Hf<sub>0.5</sub>Zr<sub>0.5</sub>O<sub>2</sub> in the polar orthorhombic Pca2_1 phase, polar-phase (011) in-plane lattice, ε<sub>∥</sub> = +2%, this phase in its lowest-energy epitaxial orientation, single quasirandom Hf<sub>16</sub>Zr<sub>16</sub>O<sub>64</sub> supercell by r²SCAN+rVV10 → effective coordination number of Hf 6.6, mean bond length of Hf 2.142 Å, effective coordination number of Zr 6.6, mean bond length of Zr 2.154 Å, effective coordination number of O 3.4, mean bond length of O 2.148 Å
Se-substituted tetragonal Hf<sub>0.5</sub>Zr<sub>0.5</sub>O<sub>2</sub> (P42/nmc) with Se on 1.56% of the anion sites, no applied stress, one SQS realization with cell contents Hf<sub>16</sub>Zr<sub>16</sub>O<sub>63</sub>Se by r²SCAN+rVV10 (remark: the tetragonal cell is distorted, and is tetragonal only on average) → effective coordination number of Hf 6.4, mean bond length of Hf 2.132 Å, effective coordination number of Zr 6.2, mean bond length of Zr 2.136 Å, effective coordination number of O 3.2, mean bond length of O 2.135 Å
polar orthorhombic Hf<sub>0.5</sub>Zr<sub>0.5</sub>O<sub>2</sub> (Pca2₁) with N on 3.12% of anion sites, charge-compensated by vacancies on 1.56% of O sites, (111)-oriented film at -2% biaxial strain, single Hf<sub>16</sub>Zr<sub>16</sub>O<sub>61</sub>N<sub>2</sub> special quasirandom structure by r²SCAN+rVV10 → effective coordination number of Hf 6.7, mean bond length of Hf 2.120 Å, effective coordination number of Zr 6.7, mean bond length of Zr 2.131 Å, effective coordination number of O 3.4, mean bond length of O 2.124 Å